First-principles data

Li3PtH4 (P-3m1) by r2SCAN meta-GGA => crystallographic density Dx 5.47 g/cm^3, energy above the convex hull of competing phases 72 meV/atom, atomization energy per atom 2.90 eV atom⁻¹, DOS(EF) 0.07 per eV per atom
LiCdSb (F-43m) by r2SCAN meta-GGA => crystallographic density Dx 5.49 g/cm^3, energy above the convex hull of competing phases 81 meV/atom, atomization energy per atom 2.13 eV atom⁻¹
ScTiNi2P2 (P21/m) by r2SCAN meta-GGA => crystallographic density Dx 5.76 g/cm^3, energy above the convex hull of competing phases 19 meV/atom, atomization energy per atom 5.32 eV atom⁻¹, DOS(EF) 0.38 per eV per atom
AgIn2Se3I (P1) by r2SCAN+rVV10 => crystallographic density Dx 5.50 g/cm^3, energy above the convex hull of competing phases 38 meV/atom, atomization energy per atom 3.10 eV atom⁻¹
LuTiNbO6 (Cm) by r2SCAN meta-GGA => crystallographic density Dx 6.00 g/cm^3, energy above the convex hull of competing phases 36 meV/atom
La2Y2OsBr4 (C2/c) by r2SCAN meta-GGA => crystallographic density Dx 5.67 g/cm^3, energy above the convex hull of competing phases 33 meV/atom, atomization energy per atom 4.76 eV atom⁻¹
Cu2CoRhO4 (P-3m1) by r2SCAN meta-GGA => crystallographic density Dx 6.84 g/cm^3, energy above the convex hull of competing phases 33 meV/atom, atomization energy per atom 4.59 eV atom⁻¹
TbNi2As2 (P4/nmm) by r2SCAN meta-GGA => crystallographic density Dx 8.92 g/cm^3, energy above the convex hull of competing phases 28 meV/atom, DOS(EF) 0.34 per eV per atom